Relaxed structures from a DFT study of As on Si's site near the interface of Si4O5N2 on Si(001)

They can include metastable forms and reference structures, such as a clean host or a free molecule. Learned potentials proposed many of the starting structures, and made any amorphous part.

A periodic cell (AsH6N22O54Si153, net moment 1 μB), relaxed in r2SCAN:
236
Lattice="11.5491 0 0 0 11.5491 0 -0.5436 -0.5228 28.8671" pbc="T T T"
O 10.865 7.286 0.163
O 0.456 11.21 0.266
O 3.334 11.289 0.336
Si 10.369 11.246 0.524
Si 2.107 3.595 0.646
O 5.162 6.043 0.582
Si 4.582 7.554 0.645
Si 4.977 11.265 0.63
O 9.719 2.694 0.773
Si 5.152 3.314 0.764
Si 8.603 3.875 0.889
Si 9.417 7.423 0.996
Si 2.28 7.593 1.019
Si 1.877 11.311 1.124
O 5.564 8.08 1.836
Si 9.714 1.502 1.945
Si 5.465 5.239 2.026
Si 1.799 5.539 2.039
Si 9.564 9.5 1.998
Si 5.511 1.495 2.092
Si 1.853 1.813 2.208
Si 9.342 5.566 2.299
Si 5.56 9.668 2.295
Si 1.849 9.408 2.413
Si 7.618 1.739 3.222
Si 11.409 5.529 3.437
Si 7.626 9.657 3.418
Si 11.447 1.778 3.509
Si 3.654 5.563 3.516
Si 7.349 5.645 3.469
Si 11.365 9.41 3.539
Si 3.722 1.718 3.6
Si 3.723 9.555 3.76
Si 7.507 3.651 4.735
Si 7.592 -0.041 4.822
Si 11.359 7.462 4.839
Si 7.485 7.632 4.754
Si 11.401 11.38 4.847
Si 3.709 3.672 4.907
Si 11.392 3.677 4.88
Si 3.713 7.505 4.896
Si 3.665 11.452 5.048
Si 1.765 3.676 6.247
Si 5.653 3.664 6.216
Si 9.419 3.693 6.172
Si 1.747 7.516 6.204
Si 9.409 7.525 6.16
Si 5.636 7.559 6.227
Si 5.673 11.424 6.231
Si 9.482 11.434 6.206
Si 1.71 11.406 6.286
Si 9.447 9.474 7.527
Si 1.735 1.771 7.621
Si 5.632 1.764 7.601
Si 9.462 1.786 7.58
Si 1.761 5.615 7.595
Si 5.655 5.614 7.565
Si 9.426 5.619 7.554
Si 1.73 9.453 7.562
Si 5.617 9.488 7.576
Si 3.688 1.748 8.932
Si 3.71 5.625 8.934
Si 11.364 5.625 8.935
Si 3.658 9.486 8.901
Si 7.542 9.485 8.925
Si 11.365 9.482 8.914
Si 7.542 1.754 8.951
Si 11.373 1.775 8.965
Si 7.54 5.62 8.961
Si -0.17 -0.164 10.32
Si 3.661 -0.17 10.299
Si 7.528 -0.163 10.33
Si -0.169 3.691 10.302
Si 3.691 3.67 10.274
Si 7.527 3.674 10.286
Si -0.168 7.583 10.28
Si 3.67 7.587 10.274
Si 7.535 7.575 10.29
Si 9.441 3.64 11.624
Si 1.774 3.655 11.644
Si 5.604 3.679 11.639
Si 9.467 7.604 11.636
Si 5.591 7.654 11.625
Si 1.764 -0.171 11.698
Si 5.568 -0.164 11.671
Si 9.46 -0.157 11.69
Si 1.75 7.557 11.665
Si 9.482 5.61 12.846
Si 5.54 5.688 12.857
Si 5.565 1.754 13.026
Si 1.755 5.583 12.969
Si 1.745 1.754 13.069
Si 9.444 1.758 13.062
Si 1.802 9.461 13.088
Si 5.617 9.521 13.12
Si 9.45 9.493 13.082
Si 7.519 5.771 14.048
Si -0.215 5.434 14.253
Si 3.693 5.669 14.313
Si -0.186 1.709 14.447
Si 7.481 1.721 14.389
Si 3.674 1.811 14.442
Si -0.154 9.42 14.408
Si 3.712 9.459 14.532
Si 7.557 9.625 14.523
Si 7.325 3.855 15.29
Si -0.13 7.36 15.53
Si 7.526 7.547 15.593
Si -0.191 -0.234 15.818
Si 3.732 -0.101 15.822
Si -0.271 3.611 15.841
Si 3.606 3.804 15.753
Si 3.728 7.472 15.873
Si 7.619 -0.015 16.067
Si 9.059 3.853 16.755
Si 5.617 4.446 16.8
Si 9.481 7.077 16.776
Si 5.771 6.8 16.945
Si 1.68 6.871 16.924
Si 1.743 0.185 17.024
H 1.729 1.683 17.032
Si 1.694 4.369 17.067
Si 5.574 -0.041 17.318
N 9.274 5.423 17.415
Si 9.674 -0.038 17.488
O 8.295 2.756 17.789
O 1.367 7.833 18.226
O 5.353 10.111 18.216
O 6.032 3.959 18.349
N 5.64 1.346 18.435
N 9.762 7.628 18.414
O 6.262 6.98 18.506
O 9.471 10.228 18.462
O 10.224 1.111 18.556
Si 6.889 2.604 18.613
O 1.965 3.713 18.556
Si 9.681 6.003 18.951
Si 1.83 -0.053 19.355
Si 9.376 8.929 19.419
O 11.109 5.435 19.467
N 3.545 -0.105 19.616
O 3.406 8.663 19.57
Si 4.415 9.939 19.557
Si 1.796 8.368 19.682
Si 4.523 1.32 19.793
Si 7.114 7.069 19.884
N 1.029 1.485 19.959
Si 1.902 3.04 20.035
N 7.784 8.67 20.006
N 1.167 9.985 20.025
Si 10.852 1.314 20.06
O 7.383 2.337 20.122
N 8.458 5.928 20.123
N 3.468 2.528 20.569
O 1.336 7.101 20.678
O 7.546 -0.286 20.784
Si 0.421 5.703 20.825
O 10.36 9.011 20.759
O 5.402 9.71 20.817
O 10.605 -0.018 20.938
O 10.126 2.489 20.919
H 6.12 6.847 20.934
O 1.298 4.292 20.98
Si 7.009 9.759 21.057
Si 7.027 1.191 21.236
Si -0.105 10.172 21.169
N 5.348 1.155 21.346
Si 8.983 5.656 21.731
N 10.716 5.888 22.029
H 2.875 0.533 22.084
Si 3.86 1.617 22.071
O 8.593 4.164 22.221
Si 9.22 2.679 22.277
O 7.967 1.653 22.467
O 8.07 6.712 22.558
O 7.328 9.305 22.593
O 0.58 10.3 22.641
Si 7.219 7.855 23.311
O 5.625 7.491 23.353
O 3.933 2.055 23.64
O 10.12 2.476 23.591
Si 10.924 6.183 23.717
H 1.103 4.638 23.776
O 10.777 7.761 24.102
Si 1.02 10.87 24.12
H 7.04 4.428 24.31
N 0.821 5.468 24.285
O 3.206 8.152 24.329
O 2.52 -0.079 24.355
O 0.036 0.535 24.488
O 9.605 5.553 24.451
Si 4.689 7.581 24.669
Si 3.571 1.041 24.903
Si 10.555 1.683 24.928
N 7.821 7.794 24.915
N 7.063 5.002 25.141
N 0.864 9.507 25.133
O 4.553 6.094 25.342
Si 8.348 6.124 25.305
O 4.912 0.285 25.409
Si 10.888 8.795 25.354
O 9.781 9.965 25.429
Si 2.174 8.515 25.548
O 9.321 0.983 25.73
N 5.371 8.678 25.81
O -0.256 2.782 25.865
Si 1.289 5.549 25.944
Si 7.056 8.886 26.031
N 7.293 10.613 26.038
O 3.005 1.946 26.118
Si 5.677 5.2 26.123
O 1.76 7.082 26.183
Si 8.929 11.056 26.294
O 2.416 4.477 26.363
Si 5.931 -0.039 26.648
N 5.026 3.724 26.726
O 2.939 9.375 26.673
O 10.842 7.994 26.757
N 8.834 6.19 26.934
Si 3.341 3.304 26.973
N -0.061 5.31 26.987
Si 4.447 9.137 27.172
O 6.464 1.365 27.267
As 10.727 3.633 27.332
O 6.242 6.087 27.375
Si 10.419 6.576 27.418
O 7.436 8.415 27.549
Si 6.038 2.837 27.835
Si 7.577 6.823 27.93
N 5.101 10.575 27.874
O 9.233 10.956 27.891
O 4.39 7.926 28.227
O 0.444 2.907 28.344
O 7.431 3.607 28.256
H 1.186 7.315 28.541
N 3.103 3.007 28.686

A periodic cell (AsH6N22O54Si153, charge -1), relaxed in r2SCAN:
236
Lattice="11.5491 0 0 0 11.5491 0 -0.5436 -0.5228 28.8671" pbc="T T T"
O 10.927 7.272 0.195
O 3.3 11.348 0.339
O 0.4 11.381 0.342
Si 2.103 3.374 0.394
Si 9.55 3.891 0.511
Si 10.305 11.493 0.548
O 5 6.054 0.601
Si 4.947 11.279 0.621
Si 4.542 7.603 0.668
Si 5.169 3.297 0.775
O 1.726 4.844 0.948
Si 9.482 7.444 1.037
Si 2.259 7.832 1.072
Si 1.849 11.434 1.155
Si 9.56 1.889 1.835
O 5.542 8.089 1.863
Si 5.364 5.25 2.028
Si 9.547 9.608 1.961
Si 5.501 1.496 2.12
Si 1.831 1.91 2.218
Si 9.311 5.492 2.235
Si 1.698 5.883 2.204
Si 5.537 9.689 2.293
Si 1.81 9.582 2.477
Si 7.592 1.735 3.266
Si 11.349 1.921 3.411
Si 7.315 5.642 3.401
Si 7.614 9.676 3.402
Si 11.288 5.674 3.505
Si 11.304 9.525 3.55
Si 3.699 1.781 3.601
Si 3.609 5.632 3.567
Si 3.71 9.628 3.778
Si 7.468 3.682 4.716
Si 7.45 7.634 4.711
Si 7.549 -0.037 4.829
Si 11.338 -0.026 4.798
Si 3.68 3.723 4.926
Si 11.363 3.763 4.865
Si 3.687 7.577 4.92
Si 11.3 7.587 4.877
Si 3.636 -0.027 5.061
Si 5.641 -0.086 6.243
Si 9.446 -0.06 6.199
Si 1.726 3.718 6.244
Si 5.631 3.702 6.216
Si 9.388 3.738 6.154
Si 1.708 7.582 6.209
Si 5.624 7.606 6.221
Si 9.348 7.585 6.167
Si 1.652 -0.073 6.254
Si 9.396 5.66 7.54
Si 1.689 9.521 7.547
Si 9.405 9.529 7.525
Si 1.704 1.815 7.618
Si 5.611 1.804 7.604
Si 9.426 1.836 7.573
Si 1.729 5.662 7.583
Si 5.631 5.655 7.555
Si 5.586 9.525 7.578
Si 3.662 1.778 8.924
Si 3.682 5.657 8.918
Si 7.515 5.654 8.95
Si 11.334 5.656 8.922
Si 3.622 9.524 8.887
Si 7.51 9.531 8.926
Si 11.33 9.515 8.903
Si 7.518 1.79 8.952
Si 11.341 1.805 8.956
Si 3.64 -0.141 10.29
Si 7.504 -0.128 10.33
Si 11.353 -0.137 10.311
Si -0.192 3.719 10.291
Si 3.668 3.7 10.26
Si 7.505 3.709 10.278
Si -0.191 7.609 10.265
Si 3.642 7.616 10.256
Si 7.514 7.608 10.275
Si 1.755 3.671 11.631
Si 5.582 3.701 11.626
Si 9.421 3.66 11.613
Si 1.728 7.569 11.648
Si 9.446 7.62 11.62
Si 5.568 7.674 11.604
Si 1.744 -0.156 11.684
Si 5.546 -0.144 11.665
Si 9.439 -0.14 11.683
Si 9.465 5.628 12.834
Si 5.525 5.708 12.84
Si 5.551 1.773 13.011
Si 9.429 1.775 13.049
Si 1.741 5.597 12.956
Si 1.731 1.766 13.054
Si 1.788 9.469 13.069
Si 5.603 9.531 13.104
Si 9.435 9.502 13.066
Si 7.502 5.781 14.036
Si -0.23 5.436 14.235
Si 3.685 5.674 14.297
Si -0.2 1.707 14.429
Si 7.468 1.727 14.373
Si 3.665 1.813 14.424
Si -0.166 9.415 14.386
Si 3.699 9.454 14.513
Si 7.546 9.619 14.506
Si 7.319 3.86 15.274
Si -0.138 7.357 15.513
Si 7.521 7.546 15.592
Si 3.605 3.803 15.731
Si -0.2 -0.244 15.792
Si 3.728 -0.107 15.793
Si -0.275 3.606 15.819
Si 3.73 7.468 15.862
Si 7.616 -0.024 16.038
Si 9.06 3.843 16.733
Si 5.614 4.439 16.787
Si 9.481 7.063 16.767
Si 5.773 6.79 16.948
Si 1.68 6.851 16.893
Si 1.739 0.179 16.988
H 1.719 1.677 16.999
Si 1.693 4.355 17.041
Si 5.576 -0.065 17.282
N 9.282 5.407 17.404
Si 9.668 -0.073 17.464
O 8.301 2.733 17.757
O 1.37 7.796 18.203
O 5.371 10.085 18.184
O 6.039 3.936 18.329
N 5.64 1.326 18.388
N 9.774 7.605 18.402
O 9.447 10.194 18.435
O 10.234 1.054 18.541
O 1.974 3.692 18.525
O 6.275 6.948 18.508
Si 6.894 2.575 18.578
Si 9.701 5.98 18.941
Si 1.841 -0.082 19.31
Si 9.38 8.902 19.406
O 11.13 5.418 19.456
O 3.426 8.627 19.53
Si 4.432 9.907 19.524
N 3.555 -0.14 19.57
Si 4.53 1.289 19.748
Si 1.816 8.335 19.65
N 1.044 1.457 19.919
Si 7.135 7.028 19.887
Si 10.871 1.269 20.038
Si 1.915 3.011 20.002
N 7.797 8.631 20.007
N 1.181 9.952 19.962
O 7.387 2.287 20.08
N 8.487 5.898 20.118
N 3.481 2.493 20.529
O 1.362 7.074 20.655
O 10.379 8.986 20.73
O 7.562 -0.334 20.78
O 10.107 2.452 20.84
Si 0.447 5.674 20.817
O 5.412 9.675 20.79
H 6.141 6.798 20.936
O 10.669 -0.049 20.956
O 1.32 4.259 20.95
Si 7.016 9.714 21.059
Si -0.059 10.119 21.143
Si 7.03 1.148 21.203
N 5.352 1.101 21.293
Si 9.021 5.626 21.73
H 2.863 0.5 22.034
Si 3.869 1.565 22.027
N 10.755 5.85 22.03
Si 9.226 2.638 22.218
O 8.619 4.131 22.194
O 7.957 1.634 22.428
O 8.11 6.686 22.546
O 7.323 9.255 22.594
O 0.694 10.135 22.581
Si 7.255 7.805 23.328
O 5.67 7.413 23.383
O 10.172 2.388 23.472
O 3.987 1.974 23.593
Si 10.969 6.134 23.731
H 1.004 4.493 23.879
O 10.809 7.713 24.099
Si 1.094 10.744 24.064
O 2.579 -0.165 24.323
O 0.047 0.376 24.296
N 0.858 5.404 24.304
H 7.094 4.374 24.37
O 9.638 5.505 24.444
O 3.261 8.061 24.359
Si 4.75 7.514 24.713
Si 10.678 1.599 24.79
Si 3.636 0.961 24.862
N 7.876 7.753 24.924
N 0.921 9.417 25.123
N 7.123 4.972 25.183
Si 8.41 6.082 25.337
O 4.983 0.223 25.379
O 4.634 6.046 25.421
Si 10.939 8.718 25.38
O 9.839 9.89 25.498
O 9.434 0.935 25.632
O -0.012 2.677 25.607
Si 2.219 8.419 25.571
N 5.428 8.648 25.821
Si 1.334 5.45 25.976
Si 7.118 8.859 26.037
N 7.347 10.587 26.034
O 3.101 1.895 26.054
Si 5.761 5.15 26.201
O 1.813 6.988 26.212
O 2.51 4.405 26.349
Si 8.988 11.053 26.27
Si 5.975 -0.072 26.652
O 2.975 9.305 26.683
N 5.147 3.663 26.791
O 10.924 7.871 26.751
Si 3.454 3.227 26.937
N -0.006 5.179 27.03
N 8.897 6.137 26.964
As 10.773 3.432 27.168
Si 4.491 9.105 27.176
O 6.499 1.308 27.308
O 6.323 6.022 27.465
Si 10.493 6.465 27.463
O 7.5 8.384 27.548
O 9.245 -0.48 27.872
Si 6.186 2.79 27.943
N 5.107 10.559 27.874
Si 7.658 6.801 27.971
O 0.517 2.541 28.058
O 4.452 7.895 28.23
O 7.614 3.418 28.384
N 3.172 2.845 28.613
H 1.141 7.465 28.592

A periodic cell (AsH6N22O54Si153, charge -1), relaxed in r2SCAN:
236
Lattice="11.5491 0 0 0 11.5491 0 -0.5436 -0.5228 28.8671" pbc="T T T"
Si 2.014 3.846 0.239
O 10.76 4.527 0.222
O 10.927 7.37 0.174
O 0.387 11.289 0.353
O 3.265 11.304 0.368
O 5.186 6.074 0.584
Si 4.582 7.573 0.64
Si 4.92 11.287 0.623
Si 10.297 11.43 0.555
Si 5.106 3.364 0.739
Si 9.355 3.931 0.733
O 1.565 2.499 1.022
Si 9.481 7.461 1.009
Si 2.27 7.569 0.981
Si 1.821 11.202 1.194
Si 9.531 1.803 1.86
O 5.511 8.105 1.87
Si 5.414 5.263 2.033
Si 1.712 5.536 1.964
Si 9.524 9.583 1.985
Si 5.404 1.538 2.083
Si 9.262 5.593 2.339
Si 5.508 9.7 2.3
Si 1.683 1.597 2.389
Si 1.795 9.306 2.418
Si 7.513 1.753 3.249
Si 11.347 5.581 3.426
Si 7.583 9.671 3.412
Si 11.234 1.808 3.539
Si 3.565 5.589 3.463
Si 7.28 5.664 3.486
Si 11.303 9.435 3.541
Si 3.643 1.772 3.622
Si 3.663 9.579 3.755
Si 7.443 3.673 4.743
Si 7.518 -0.034 4.819
Si 11.311 7.488 4.845
Si 7.422 7.652 4.757
Si 3.649 3.731 4.903
Si 11.332 3.728 4.875
Si 3.655 7.521 4.878
Si 11.297 11.402 4.856
Si 3.589 -0.07 5.042
Si 5.6 -0.11 6.226
Si 1.705 3.702 6.241
Si 5.59 3.693 6.217
Si 9.366 3.721 6.171
Si 1.698 7.548 6.201
Si 9.354 7.538 6.156
Si 5.574 7.578 6.222
Si 9.399 11.434 6.223
Si 1.631 -0.107 6.274
Si 9.383 9.477 7.535
Si 1.688 1.797 7.617
Si 5.578 1.783 7.592
Si 9.415 1.805 7.572
Si 1.711 5.641 7.588
Si 5.607 5.637 7.567
Si 9.371 5.638 7.557
Si 1.677 9.484 7.552
Si 5.558 9.504 7.573
Si 3.642 1.762 8.928
Si 7.495 1.769 8.939
Si 3.661 5.642 8.928
Si 11.317 5.642 8.929
Si 3.604 9.509 8.897
Si 7.484 9.492 8.926
Si 11.315 9.497 8.906
Si 11.328 1.791 8.959
Si 7.492 5.638 8.963
Si 3.625 -0.154 10.296
Si 11.344 -0.15 10.313
Si 7.49 -0.15 10.32
Si 3.655 3.684 10.266
Si 7.491 3.685 10.276
Si 11.345 3.705 10.295
Si 3.63 7.604 10.266
Si 7.493 7.588 10.293
Si 11.344 7.597 10.274
Si 9.408 3.649 11.614
Si 1.743 3.663 11.636
Si 5.573 3.688 11.628
Si 9.434 7.615 11.629
Si 5.552 7.665 11.62
Si 1.731 -0.162 11.692
Si 5.538 -0.154 11.666
Si 9.426 -0.148 11.68
Si 1.716 7.568 11.659
Si 9.457 5.619 12.835
Si 5.518 5.696 12.845
Si 5.548 1.764 13.015
Si 1.735 5.591 12.96
Si 1.726 1.762 13.06
Si 9.422 1.767 13.051
Si 1.78 9.47 13.082
Si 5.597 9.529 13.114
Si 9.428 9.502 13.074
Si 7.496 5.78 14.039
Si -0.235 5.437 14.237
Si 3.68 5.669 14.301
Si -0.204 1.711 14.434
Si 7.465 1.727 14.38
Si 3.663 1.813 14.428
Si -0.174 9.426 14.402
Si 3.696 9.461 14.523
Si 7.542 9.628 14.516
Si 7.319 3.862 15.279
Si -0.137 7.36 15.514
Si 7.521 7.55 15.59
Si 3.607 3.805 15.738
Si -0.194 -0.226 15.812
Si 3.737 -0.098 15.805
Si -0.274 3.612 15.823
Si 3.733 7.469 15.859
Si 7.625 -0.012 16.055
Si 9.063 3.855 16.736
Si 5.618 4.448 16.795
Si 9.482 7.072 16.766
Si 1.685 6.857 16.893
Si 1.75 0.199 16.999
H 1.728 1.697 16.993
Si 1.698 4.358 17.049
Si 5.776 6.801 16.951
Si 5.587 -0.043 17.297
N 9.281 5.419 17.404
Si 9.685 -0.037 17.496
O 8.306 2.746 17.759
O 1.393 7.819 18.192
O 5.38 10.105 18.189
O 6.047 3.953 18.336
N 5.658 1.344 18.408
N 9.781 7.62 18.396
O 9.482 10.213 18.444
O 1.983 3.695 18.529
O 6.282 6.976 18.507
O 10.233 1.09 18.584
Si 6.906 2.597 18.595
Si 9.704 5.996 18.941
Si 1.857 -0.059 19.322
O 11.137 5.432 19.445
Si 9.403 8.917 19.408
O 3.446 8.647 19.538
Si 4.447 9.93 19.537
N 3.572 -0.116 19.588
Si 1.835 8.354 19.643
Si 4.549 1.311 19.773
N 1.058 1.471 19.94
Si 7.143 7.062 19.887
N 1.196 9.968 19.947
Si 1.927 3.027 20.015
N 7.813 8.664 20.001
Si 10.885 1.286 20.084
O 7.41 2.332 20.097
N 8.487 5.923 20.115
N 3.496 2.518 20.544
O 1.377 7.091 20.64
O 10.407 8.987 20.728
O 7.583 -0.285 20.768
Si 0.454 5.697 20.807
O 5.438 9.71 20.795
O 10.155 2.459 20.932
O 1.325 4.282 20.947
H 6.147 6.84 20.933
O 10.682 -0.052 20.966
Si 7.045 9.761 21.051
Si -0.033 10.125 21.142
Si 7.063 1.194 21.224
N 5.381 1.145 21.316
Si 9.026 5.66 21.729
N 10.758 5.898 22.007
H 2.907 0.527 22.061
Si 3.897 1.607 22.051
O 8.629 4.167 22.201
Si 9.26 2.682 22.3
O 7.991 1.663 22.457
O 8.121 6.738 22.532
O 7.372 9.318 22.585
O 0.755 10.147 22.56
Si 7.286 7.869 23.318
O 5.695 7.503 23.363
O 4.003 2.034 23.613
O 10.153 2.522 23.607
Si 10.984 6.204 23.701
H 0.926 4.505 23.903
Si 1.081 10.814 24.04
O 10.837 7.784 24.072
O -0.027 0.399 24.178
O 2.546 -0.062 24.349
H 7.144 4.419 24.345
N 0.872 5.46 24.25
O 3.297 8.17 24.326
O 9.659 5.576 24.417
Si 4.774 7.597 24.69
Si 3.637 1.027 24.884
Si 10.785 1.679 24.858
N 7.898 7.816 24.914
N 7.151 5.037 25.143
N 0.928 9.499 25.117
Si 8.439 6.143 25.316
O 4.974 0.252 25.385
O 4.66 6.12 25.38
Si 10.956 8.776 25.369
Si 2.24 8.51 25.533
O 9.843 9.936 25.504
O 0.266 2.619 25.613
O 9.538 0.999 25.721
N 5.455 8.705 25.825
Si 1.352 5.535 25.912
Si 7.148 8.926 26.03
N 7.367 10.658 26.034
O 3.165 1.962 26.104
O 1.84 7.068 26.136
Si 5.792 5.225 26.152
Si 9.022 -0.433 26.282
O 2.557 4.508 26.256
Si 5.977 -0.028 26.652
O 10.947 7.914 26.729
O 2.995 9.364 26.669
N 5.186 3.743 26.763
Si 3.484 3.353 26.895
N 8.92 6.189 26.941
N 0.057 5.268 27.006
Si 4.504 9.146 27.173
O 6.488 1.362 27.305
O 6.344 6.1 27.415
Si 10.517 6.505 27.444
As -0.368 3.429 27.456
O 7.532 8.446 27.542
O 9.233 -0.488 27.896
Si 6.163 2.838 27.933
Si 7.684 6.855 27.935
N 5.107 10.6 27.885
O 4.444 7.941 28.236
O 7.605 3.42 28.445
H 1.213 7.373 28.507
N 3.127 3.122 28.581

A periodic cell (AsH6N22O54Si153, charge -1), relaxed in r2SCAN:
236
Lattice="11.5491 0 0 0 11.5491 0 -0.5436 -0.5228 28.8671" pbc="T T T"
Si 9.563 4.193 0.211
O 10.89 7.385 0.183
O 0.442 11.165 0.329
Si 1.978 3.919 0.4
O 3.3 11.274 0.386
O 5.213 6.089 0.586
Si 4.607 7.587 0.644
Si 4.953 11.297 0.634
Si 10.354 11.264 0.554
O 9.775 2.666 0.749
Si 5.095 3.398 0.724
Si 9.442 7.452 1.023
Si 2.305 7.563 1.012
O 1.512 2.53 1.093
Si 1.856 11.163 1.199
Si 9.654 1.546 1.934
O 5.549 8.111 1.866
Si 5.458 5.269 2.029
Si 9.551 9.518 2.024
Si 5.442 1.561 2.06
Si 1.822 5.56 2.082
Si 9.36 5.486 2.176
Si 5.554 9.703 2.308
Si 1.711 1.557 2.402
Si 1.845 9.291 2.458
Si 7.562 1.727 3.233
Si 11.377 5.531 3.402
Si 7.392 5.593 3.402
Si 7.618 9.645 3.434
Si 3.672 5.606 3.535
Si 11.308 1.722 3.622
Si 3.687 1.761 3.612
Si 11.345 9.387 3.564
Si 3.721 9.567 3.778
Si 7.494 3.642 4.728
Si 7.49 7.586 4.721
Si 7.557 -0.053 4.826
Si 11.346 7.433 4.843
Si 3.696 3.709 4.917
Si 11.37 3.693 4.882
Si 3.724 7.526 4.926
Si 11.343 11.326 4.915
Si 3.635 -0.076 5.049
Si 1.744 3.685 6.247
Si 5.643 3.669 6.217
Si 9.402 3.691 6.175
Si 1.738 7.513 6.206
Si 5.656 7.548 6.228
Si 9.393 7.502 6.157
Si 5.642 11.422 6.237
Si 9.427 11.404 6.245
Si 1.687 11.406 6.301
Si 9.411 9.442 7.544
Si 1.72 1.776 7.623
Si 5.62 1.765 7.601
Si 9.446 1.78 7.584
Si 1.748 5.615 7.601
Si 5.647 5.61 7.574
Si 9.404 5.608 7.564
Si 1.716 9.446 7.567
Si 5.612 9.478 7.576
Si 3.675 1.744 8.931
Si 3.698 5.619 8.937
Si 11.347 5.62 8.937
Si 3.649 9.474 8.898
Si 7.52 9.47 8.944
Si 11.346 9.475 8.912
Si 7.528 1.748 8.954
Si 11.359 1.77 8.966
Si 7.525 5.613 8.974
Si -0.182 -0.171 10.318
Si 3.652 -0.179 10.293
Si 7.518 -0.17 10.333
Si -0.181 3.685 10.303
Si 3.681 3.663 10.274
Si 7.515 3.664 10.289
Si -0.183 7.577 10.28
Si 3.659 7.579 10.278
Si 7.516 7.564 10.305
Si 1.764 3.646 11.642
Si 9.43 3.631 11.624
Si 5.594 3.668 11.639
Si 5.575 7.643 11.633
Si 9.456 7.598 11.638
Si 1.755 -0.181 11.693
Si 5.558 -0.174 11.67
Si 9.45 -0.164 11.691
Si 1.737 7.549 11.664
Si 9.472 5.602 12.843
Si 5.531 5.675 12.857
Si 5.56 1.743 13.022
Si 1.746 5.574 12.965
Si 1.738 1.744 13.064
Si 9.436 1.75 13.061
Si 1.792 9.453 13.087
Si 5.61 9.512 13.122
Si 9.442 9.486 13.084
Si 7.51 5.763 14.045
Si -0.225 5.422 14.246
Si 3.687 5.655 14.307
Si -0.194 1.697 14.441
Si 7.475 1.71 14.388
Si 3.67 1.798 14.434
Si -0.162 9.412 14.412
Si 3.703 9.448 14.528
Si 7.551 9.617 14.525
Si 7.321 3.846 15.283
Si -0.135 7.346 15.523
Si 7.525 7.536 15.592
Si 3.603 3.791 15.743
Si -0.197 -0.238 15.819
Si 3.731 -0.111 15.812
Si -0.277 3.599 15.833
Si 3.73 7.457 15.863
Si 7.619 -0.024 16.068
Si 9.054 3.84 16.749
Si 5.613 4.439 16.79
Si 9.48 7.059 16.774
Si 1.684 6.843 16.903
Si 5.772 6.792 16.946
Si 1.744 0.191 17.007
H 1.729 1.688 16.995
Si 1.692 4.347 17.057
Si 5.572 -0.051 17.309
N 9.27 5.407 17.413
Si 9.676 -0.046 17.501
O 8.288 2.736 17.77
O 1.386 7.801 18.203
O 5.355 10.098 18.201
O 6.03 3.95 18.334
N 5.633 1.338 18.417
N 9.766 7.61 18.404
O 9.478 10.203 18.446
O 1.966 3.688 18.539
O 6.265 6.974 18.503
O 10.214 1.085 18.587
Si 6.883 2.592 18.601
Si 9.678 5.988 18.953
Si 1.831 -0.064 19.331
Si 9.388 8.91 19.414
O 11.107 5.423 19.463
Si 4.421 9.925 19.549
N 3.545 -0.122 19.598
O 3.422 8.642 19.557
Si 1.81 8.346 19.657
Si 4.519 1.307 19.782
N 1.028 1.467 19.948
Si 7.117 7.067 19.887
N 1.168 9.961 19.949
Si 1.898 3.024 20.026
N 7.793 8.667 19.997
Si 10.854 1.283 20.094
O 7.375 2.339 20.107
N 8.456 5.926 20.121
N 3.467 2.515 20.552
O 1.344 7.086 20.655
O 10.384 8.979 20.738
O 7.554 -0.278 20.753
Si 0.421 5.69 20.826
O 5.417 9.707 20.802
O 10.114 2.45 20.94
H 6.115 6.851 20.93
O 10.651 -0.06 20.966
O 1.294 4.277 20.956
Si 7.025 9.767 21.046
Si -0.057 10.122 21.149
Si 7.026 1.194 21.225
N 5.347 1.139 21.325
Si 8.984 5.662 21.738
N 10.716 5.898 22.021
H 2.881 0.527 22.076
Si 3.866 1.612 22.062
O 8.583 4.169 22.199
Si 9.211 2.679 22.307
O 7.94 1.661 22.462
O 8.079 6.746 22.538
O 7.359 9.334 22.581
O 0.738 10.157 22.562
Si 7.253 7.89 23.318
O 5.657 7.543 23.359
O 3.965 2.053 23.622
O 10.073 2.516 23.622
Si 10.935 6.2 23.716
Si 1.038 10.843 24.042
H 0.726 4.417 24.053
O 10.816 7.784 24.087
O -0.099 0.397 24.164
N 0.79 5.413 24.28
O 3.253 8.214 24.324
O 2.498 -0.028 24.368
H 7.103 4.435 24.365
O 9.596 5.595 24.428
Si 4.731 7.645 24.681
Si 3.593 1.058 24.899
Si 10.759 1.701 24.87
N 7.857 7.846 24.92
N 7.088 5.076 25.144
N 0.889 9.529 25.122
Si 8.381 6.173 25.323
O 4.937 0.288 25.399
O 4.594 6.169 25.371
Si 10.918 8.807 25.36
Si 2.193 8.531 25.533
O 9.794 9.957 25.473
O 0.245 2.655 25.556
O 9.533 1.018 25.785
N 5.419 8.747 25.819
Si 1.275 5.544 25.928
Si 7.112 8.966 26.034
O 3.124 1.987 26.127
Si 5.722 5.273 26.141
O 1.762 7.086 26.107
N 7.347 10.697 26.052
Si 9.012 -0.421 26.306
O 2.48 4.541 26.312
Si 5.957 0.018 26.655
N 5.107 3.794 26.748
O 10.892 7.981 26.745
O 2.955 9.363 26.684
Si 3.412 3.381 26.919
N 8.867 6.231 26.954
N -0.012 5.329 27.051
Si 4.473 9.18 27.172
O 6.463 1.419 27.299
O 6.283 6.164 27.391
Si 10.462 6.579 27.447
O 7.49 8.486 27.551
As -0.44 3.569 27.661
Si 6.146 2.921 27.873
Si 7.621 6.896 27.941
N 5.093 10.63 27.881
O 9.25 10.979 27.919
O 7.588 3.622 28.215
O 4.435 7.983 28.251
H 1.202 7.325 28.547
N 3.062 3.165 28.615
